First-principles data

Diffusion of interstitial nitrogen in Al2Cu (I4/mcm) (along [001], the fastest diffusion direction, p(NH3) = p(H2) = 1 bar, assuming a dilute solution and no compound formation) was studied in RPBE + harmonic transition-state theory on rescaled r2SCAN geometries and vibrations (remark: not checked against measurements; beyond the dilute limit, so only a formal value), where its common logarithm of the permeability coefficient in atoms per metre per second at 100 °C equals 7.5, its common logarithm of the permeability coefficient in atoms per metre per second at 400 °C equals 14.7 and its common logarithm of the permeability coefficient in atoms per metre per second at 800 °C equals 18.3. N on O's site in rutile SnO2 (P42/mnm) (neutral, 1 unpaired electron, 1e20 defects/cm³) was studied in r2SCAN + T-matrix and Boltzmann transport (remark: this method missed its lab check; leaves out scattering by the defect's spin or reorientation), where its avg. phonon-defect scattering rate (ΔM only, f = 1.5 THz) equals 0.00020 ns⁻¹, its avg. phonon-defect scattering rate (ΔM only, f = 2 THz) equals 0.00059 ns⁻¹, its avg. phonon-defect scattering rate (ΔM only, f = 3 THz) equals 0.0026 ns⁻¹, its avg. phonon-defect scattering rate (ΔM only, f = 4 THz) equals 0.013 ns⁻¹, its avg. phonon-defect scattering rate (ΔM only, f = 6 THz) equals 0.20 ns⁻¹ and its avg. phonon-defect scattering rate (ΔM only, f = 8 THz) equals 4.2 ns⁻¹. Within HSE, tetragonal (P42/nmc) HfO2 with Al on 12.5% of the cation sites and compensating vacancies on 3.12% of the O sites (stress-free, one quasi-random Hf28Al4O62 cell) (remark: not checked against measurements; the tetragonal cell is distorted, and is tetragonal only on average) is found to have a mean optical dielectric constant of 4.19. polar orthorhombic (Pca21) ZrO2 with Pb on 9.38% of the cation sites and compensating vacancies on 4.69% of the O sites (stress-free, one quasi-random Zr29Pb3O61 cell) was studied in GGA-PBEsol (remark: not checked against measurements), where its calculated band gap (counting any defect levels) equals 2.76 eV. Within r2SCAN+rVV10 with HSE06 band edges, hydrogen in an interstitial position (H_{i}) in zinc-blende InSb (F-43m) (dopant-favourable growth limit, μ_H − μ_H(elemental) = -0.71 eV) (remark: an unsure finite-size correction; not checked against measurements) is found to have a formation energy at the VBM for charge state +1 of 1.40 eV, a formation energy at the VBM for charge state -1 of 2.60 eV and a formation energy with the Fermi level at midgap of 1.58 eV. Within r2SCAN+rVV10, Gd-substituted Ga0.75Sc0.25N in the rocksalt structure (Gd cation-site fraction 4.17%) (unstressed, disorder represented by a single Ga34Sc12Gd2N48 quasirandom cell) is found to have an effective CN of N of 5.8 and a d_mean(N), bond length of 2.155 Å. Within r2SCAN+rVV10 on rescaled rev-vdW-DF2 geometries, substitutional Si at a site 2.3 Å below the Pt(111) surface (remark: the same calculation in rev-vdW-DF2 missed its lab check on pure metals) is found to have an energy to replace one platinum atom with silicon using the elemental solids as reservoirs of -1.61 eV and a segregation energy relative to the equivalent site 4.6 Å below the surface (negative if this site is favored) of -0.17 eV. Ga on Si's site next to P on Si's site in alpha-quartz SiO2 (P3221) (charge 0, atom: O with 1 P at 1.49 Å and 1 Ga at 1.90 Å, 1.5 Å from the defect) was studied in HSE06 ΔSCF on r2SCAN geometries (remark: such values missed their lab check), where its ΔE_B(O 1s) relative to the perfect crystal equals 0.31 eV. Within optB88-vdW//r2SCAN+rVV10, MoCl5 adsorbed on a full inhibitor layer of 2,2,6,6-tetramethyl-3,5-heptanedione (enol) (bound by Hthd + NH2* → C11H19O2* + NH3; 1.7 per nm²) on amorphous Si3N4 with 4.3 NH2 and 4.3 NH per 100 Å² of surface (lateral cell area: 1.16 nm²) (remark: not checked against measurements; its electronic state is in doubt; one patch of a glass that a learned potential made; the slab has a lower form) is found to have an E_ads of the molecule (negative = bound) of -0.94 eV. the gas-phase dissociative ionization e⁻ + RuMe4 → RuMe3⁺ + CH3 + 2 e⁻ was studied in PBE0-D3(BJ)//ωB97X-D3(BJ) (remark: not checked against measurements), where its thermodynamic energy threshold E_thr at 0 K equals 9.85 eV. Within transition-state theory on HSE06-D3(BJ)//r2SCAN+rVV10, the etch step (*Ge)Ge(OH)3 + H2O(g) → *GeH + Ge(OH)4(g) (H2O breaking the last Ge-Ge back bond; once the site has reacted with 2 H2O) on Si0.5Ge0.5(100) 2×1 with a single H bonded to each dimer atom (lateral cell area of 1.22 nm²) (remark: r2SCAN+rVV10 missed its lab check on barriers; one random arrangement of the alloy) is found to have a log10 of the rate in s⁻¹ at which a free site reacts over the barrier with the gas at 1 Torr, 25 °C of -19.9, a log10 of the rate in s⁻¹ at which a free site reacts over the barrier with the gas at 1 Torr, 250 °C of -10.7, a log10 of the rate in s⁻¹ at which a free site reacts over the barrier with the gas at 1 Torr, 600 °C of -5.7, a log10 of the rate coefficient in s⁻¹ for crossing the activation barrier from the adsorbed state, 25 °C of -16.0, a log10 of the rate coefficient in s⁻¹ for crossing the activation barrier from the adsorbed state, 250 °C of -4.2 and a log10 of the rate coefficient in s⁻¹ for crossing the activation barrier from the adsorbed state, 600 °C of 2.1. Within r²SCAN, an O atom (neighbours Ga at 1.82 Å (which has 3 O), Ga at 2.10 Å (5 O), In at 2.30 Å (5 O), In at 2.35 Å (6 O); 3.01 Å from the defect) at an O vacancy (charge +1; the missing O was bonded to 1 In and 2 Ga; nearest metals Ga at 1.8 Å, In at 2.1 Å, Ga at 2.6 Å, Ga at 3.4 Å and Ga at 3.7 Å) in amorphous In-Ga-Zn oxide (In:Ga:Zn = 2:3:1) (remark: not checked against measurements; a learned potential made the glass; this form is never the stable one in HSE06) is found to have an isotropic component of the ¹⁷O hyperfine tensor of -40.0 MHz, a smallest-magnitude principal value of the ¹⁷O hyperfine tensor of -29.3 MHz, a principal ¹⁷O HFCC (middle in magnitude) of -29.7 MHz and a largest-magnitude principal component of the oxygen-17 hyperfine interaction of -61.0 MHz. Nb- and N-doped o-HfO2 (Pca2₁), Nb on 6.25% of cation sites and N on 3.12% of anion sites (no applied stress, random alloy modelled by one Hf30Nb2O62N2 SQS, single-domain, axis convention: 1 the longest axis, 3 parallel to P on the fluorite-referenced branch) was studied in DFT-LDA (remark: not checked against measurements), where its elastic constant C11 equals 426 GPa, its elastic constant C22 equals 418 GPa, its elastic constant C33 equals 410 GPa, its elastic constant C23 equals 142 GPa, its elastic constant C13 equals 134 GPa and its elastic constant C12 equals 168 GPa. In-Nb co-doped m-HfO2 (P21/c), 12.5 cat% In and 12.5 cat% Nb (unstressed, disorder represented by a single Hf24In4Nb4O64 quasirandom cell) was studied in HSE, where its tr(ε^S)/3 (static, relative) equals 18.9, its smallest principal value of ε_r^S (static) equals 15.3, its middle eigenvalue of the static dielectric tensor at fixed strain equals 19.8 and its maximum principal static dielectric constant, strain-clamped equals 21.5. the gas-phase ion-pair formation e⁻ + Ga(OH)2 → Ga(OH)⁺ + OH⁻ + e⁻ was studied in PBE0-D3(BJ)//ωB97X-D3(BJ) (remark: not checked against measurements), where its thermodynamic energy threshold E_thr at 0 K equals 10.05 eV. Ru(dmbd)(CO)3 adsorbed on Ru(0001) precovered with 5.0 O per nm² (1.59 nm² cell, dmbd: 2,3-dimethylbutadiene) was studied in rev-vdW-DF2 (remark: this method missed its lab check on clean surfaces), where its adsorption energy ΔE_ads (exothermic negative) equals -3.02 eV. gaseous MoF5(NHMe) (name: pentafluoro(methylamido)molybdenum) was studied in ωB97X-D3(BJ), where its zero-point energy equals 1.834 eV. Within rev-vdW-DF2, the surface reaction SiClCH3(ads) → SiCH3(ads) + Cl(ads) on C49-TiSi2(021) with Si termination (lattice parameters a < c < b) (remark: not checked against measurements) is found to have a reaction energy with each species adsorbed separately of -0.65 eV. Within rev-vdW-DF2, the (131) surface plane of Si2Zr (Cmcm) (outer planes as cut: Zr/Si/Si/Zr at depths of 0.0/0.1/1.9/2.0 Å, axes: 3.7 × 14.8 × 3.7 Å) (remark: not checked against measurements) is found to have a surface energy σ (at mid-range chemical potentials) of 2.39 J m-2, a surface energy σ (Si-poor limit) of 2.37 J m-2 and a surface energy σ (Si-rich limit) of 2.41 J m-2. the reaction Ti(cyclo[CCHCHCHCH])(CH3)2(Cp)* → Ti(CH3)2(Cp)* + cyclo[CCHCHCHCH]* on N/Ti-terminated TiN(100) was studied in optB88-vdW//rev-vdW-DF2 (remark: the same calculation in rev-vdW-DF2 missed its lab check; only an estimate, as no saddle converged), where its transition-state energy relative to the adsorbed reactant equals 0.65 eV. one N atom replacing one O atom in amorphous In-Ga-Zn oxide (In:Ga:Zn atomic ratio 3:2:1) (parent site O, CN = 3: Zn (2.01 Å), In (2.04 Å), In (2.10 Å)) was studied in HSE06 (relaxed in HSE06) (remark: a learned potential made the glass; not checked against measurements, and a related check on crystals missed; one site in one model), where its reaction energy for filling the oxygen vacancy with ½N2 (charge state 0 → -1, Fermi level at the CBM, negative if favorable) equals 0.97 eV and its reaction energy for filling the oxygen vacancy with ½N2 (charge state +2 → -1, Fermi level at the CBM, negative if favorable) equals 0.99 eV. Within r2SCAN-D4/SMD//B3LYP-D4, the aqueous cleavage of the Ge-F bond of [GeF5-F]²⁻ by OH⁻ (explicit solvation by 3 extra waters, 1 molar etchant, dissociative channel) (remark: this method missed its lab check; no saddle was found, so a constrained structure stands in for it; continuum solvation is poor at so high a charge) is found to have a Gibbs energy of the first transition state relative to the separated reactants (Ge-F breaks, 25 °C) of 133.3 kJ/mol and a G_rel of the second TS (H transfer and Ge–O bond formation, 25 °C, zero at the isolated reactants) of 137.2 kJ mol⁻¹. Within RPBE//rev-vdW-DF2, SiH3CH2CHCH2* -> SiH2CH2CHCH2* + H* on δ-Ni2Si(100) with Ni termination, in the b < a < c setting (remark: it probably has a faster way to split) is found to have a transition-state energy relative to the adsorbed reactant of 0.03 eV and an E_TS − E(gas-phase reactant) of -1.60 eV. Within ωB97M-V//PBE0-D3(BJ), gaseous Se(NMe2) is found to have a spin multiplicity 2S+1 of the electronic ground state of 2. thermally activated (plasma-free) ALD of MoSi2 on tetragonal MoSi2(112) with Si termination, exposures in the order Mo(C6H6)2, SiHCl3, H2 (doses: 10 Pa for 2 s then 100 Pa for 10 s then 100 Pa for 10 s, with 5 s purges) was studied in a mean-field microkinetic model on r2SCAN+rVV10//rev-vdW-DF2 (worse than guessing on published processes) (remark: this model missed its lab check; the model has no sink for the precursor's carbon, so any that stays limits growth; some by-products' volatility is assumed; no growth of MoSi2; that may be false, as this functional puts deposition too far uphill; not yet steady), where its net per-cycle Mo growth at 300 °C equals 0.00 atoms/nm² and its net per-cycle Si growth at 300 °C equals 0.00 atoms/nm². H migration (inward) at tetragonal WSi2(112) (Si termination) (θ_H = 1.2 atoms/nm², lowest subsurface minimum ≤ 2.15 Å deep → lowest minimum 2.15–4.3 Å deep, tunneling excluded) was studied in BEEF-vdW + harmonic transition-state theory on rescaled rev-vdW-DF2 geometries and vibrations (remark: not checked against measurements), where its lg(k/s⁻¹) at 200 °C equals 9.1, its lg(k/s⁻¹) at 300 °C equals 9.8 and its lg(k/s⁻¹) at 400 °C equals 10.3. Interstitial O in CoSi2 (Fm-3m) was studied in r2SCAN + defect scattering theory (remark: not checked against measurements), where its residual resistivity per atomic percent in the dilute limit equals 8.16 μΩ cm per at.%. Be12Mo (I4/mmm) (structure optimized with r2SCAN) was studied in r²SCAN, where its Sharvin conductance per unit area through the (001) plane equals 0.428 ×10¹⁵ S/m², its Sharvin conductance per unit area through the (100) plane equals 0.302 ×10¹⁵ S/m², its Sharvin conductance per unit area through the (110) plane equals 0.315 ×10¹⁵ S/m², its Sharvin conductance per unit area through the (101) plane equals 0.401 ×10¹⁵ S/m² and its Sharvin conductance per unit area through the (111) plane equals 0.385 ×10¹⁵ S/m². A Ga atom (bonded to 4 O; 3.65 Å from the defect) at an O vacancy holding one H (charge +1; as H on metal; the missing O was bonded to 1 In, 1 Ga and 2 Zn; nearest metals Ga at 1.9 Å, In at 2.3 Å, Zn at 2.6 Å, Zn at 3.1 Å and In at 3.6 Å) in InGaZnO4 in the amorphous state was studied in LAK on r2SCAN geometries (remark: such values missed their lab check; a learned potential made the glass; includes a lasting rearrangement of the glass), where its ⁷¹Ga QCC (C_Q) equals 13.5 MHz. Within a collision-limit estimate on PBE0-D3(BJ), the gas-phase reaction [LaH3]2 → 2 LaH3 (remark: not checked against measurements) is found to have a log10(k∞,max/s⁻¹) at 200 °C of -14.7, a log10(k∞,max/s⁻¹) at 300 °C of -8.8 and a log10(k∞,max/s⁻¹) at 400 °C of -4.7. interstitial H in amorphous In-Ga-Zn oxide (In:Ga:Zn = 1:3:2) (168-atom sample no. 2) was studied in DD-PBE0 + transition-state theory with r2SCAN prefactors (remark: a learned potential made the glass; the activation energy is too high, to judge by measurements), where its log₁₀(D / cm² s⁻¹) in charge state +1 at 100 °C equals -19.3, its log₁₀(D / cm² s⁻¹) in charge state +1 at 200 °C equals -15.3, its log₁₀(D / cm² s⁻¹) in charge state +1 at 300 °C equals -12.8 and its log₁₀(D / cm² s⁻¹) in charge state +1 at 400 °C equals -11.0. Within RPBE//rev-vdW-DF2, the reaction MoCl* → Mo* + Cl* on Mo(321) precovered with 7.2 Cl per nm² (simulation cell of 1.11 nm² in the surface plane) (remark: the layer rearranges into a higher form than its reference, and a lower one may exist; an adsorbed state may be short-lived; the barrier may be far too high, as the path may not begin at the reactant's lowest pose; the saddle has no imaginary mode on a rigid slab) is found to have a transition-state energy relative to the adsorbed reactant of 1.20 eV.